Calculated properties

bromellite (beryllium oxide) was studied in DFT (PBEsol), where its unit-cell edge length a equals 2.696 Å and its unit-cell parameter c equals 4.378 Å. When BeO (P63mc) is measured, a = 2.699, c = 4.401 Å (hexagonal). Within RPBE, Ge substituting for Si (site 1 of 4) in Ti3IrSi4 (Pm) (1 in 16) is found to have an electronic density of states near the Fermi level (within about 0.4 eV) of 0.560 states/eV per atom.